DFT results

According to DFT-r2SCAN, the (021) facet of Ca2Ta2O7 in C2/m has a specific surface energy of 0.87 J/m2.
At the DFT-r2SCAN level, the (011) facet of Y5Al2O2 in Imma shows a specific surface energy of 0.98 J/m2.